First-principles data

1. Sc4TiIr5 (P4/mmm): PET-OMAD-S (machine-learned potential) lowest optical phonon at the zone centre (negative if imaginary) 51.39 cm⁻¹
2. MoBiO4 (Pnc2, No. 30): PBEsol lowest optical phonon at the zone centre (negative if imaginary) 47.45 cm⁻¹
3. Pd4Au5 (Immm): EAM (force field) lowest optical phonon at the zone centre (negative if imaginary) 50.97 cm⁻¹
4. Ca2Ir2Ga (Immm, No. 71): PET-OMAD-S (machine-learned potential) lowest optical phonon at the zone centre (negative if imaginary) 103.6 cm⁻¹
5. Mg2Pd3As2 (C2/m, No. 12): MACE-MPA-0 (machine-learned potential) (remark: doubtful: it relaxed to a cell whose proportions differ from the given one's by over 8%) lowest optical phonon at the zone centre (negative if imaginary) 74.47 cm⁻¹
6. Ba5Ga2Bi5 (C2/m, No. 12): PBEsol lowest optical phonon at the zone centre (negative if imaginary) 33.57 cm⁻¹
7. Fe3SnGe (R-3m, No. 166): PBEsol lowest optical phonon at the zone centre (negative if imaginary) 101.9 cm⁻¹
8. Ti5MoCu2 (I4/mmm): EAM (force field) lowest optical phonon at the zone centre (negative if imaginary) 102.2 cm⁻¹
9. Mg6PtAg2 (P-3m1, No. 164): EAM (force field) lowest optical phonon at the zone centre (negative if imaginary) 63.35 cm⁻¹
10. Ca3CuIn3Si2 (P-62m): PET-OMat-S (machine-learned potential) lowest optical phonon at the zone centre (negative if imaginary) 79.60 cm⁻¹
11. ordered BeHg0.5Zn0.5Te2 (P3m1, No. 156): PET-MAD-S 1.6 (machine-learned potential) lowest optical phonon at the zone centre (negative if imaginary) 26.54 cm⁻¹
12. Sr2SiO4 (P21/m): rigid-ion Morse (force field) lowest optical phonon at the zone centre (negative if imaginary) 43.71 cm⁻¹
13. Ca5PdAg4 (P4/mmm, No. 123): PBEsol lowest optical phonon at the zone centre (negative if imaginary) 37.95 cm⁻¹
14. AgCu9 (P4/m, No. 83): PBEsol lowest optical phonon at the zone centre (negative if imaginary) 113.3 cm⁻¹
15. Zr4CoPt (P4/mcc): EAM (force field) lowest optical phonon at the zone centre (negative if imaginary) 66.72 cm⁻¹
16. ordered Sn0.4Ge0.6Se0.8Te0.2 (Cm, No. 8): PET-MAD-S 1.6 (machine-learned potential) lowest optical phonon at the zone centre (negative if imaginary) 48.69 cm⁻¹